DFT-r2SCAN gives the carbon-tin pair (C_O–Sn_Hf) in m-HfO2 (charge +2, on the O site with 3 Hf at 2.04 to 2.14 Å) (remark: such values missed their lab check) an O 1s initial-state CLS (binding-energy scale, perfect-crystal reference) of one atom at a distance of 2.0 Å from the defect centre of 1.62 eV, an O 1s initial-state CLS (binding-energy scale, perfect-crystal reference) of one atom at a distance of 2.2 Å from the defect centre of 1.49 eV, an O 1s initial-state CLS (binding-energy scale, perfect-crystal reference) of one atom at a distance of 2.4 Å from the defect centre of 0.73 eV, an initial-state O 1s core-level binding-energy shift relative to the perfect crystal (single atom 2.5 Å from the defect center, lower value of the 2 inequivalent sites at that distance) of 0.69 eV, an initial-state ΔE_B(O 1s) w.r.t. perfect crystal (one atom at r = 2.5 Å from defect center, higher-valued of 2 site types at this r) of 1.34 eV and an initial-state O 1s core-level binding-energy shift relative to the perfect crystal (single atom 3.1 Å from the defect center, lower value of the 2 inequivalent sites at that distance) of -0.36 eV.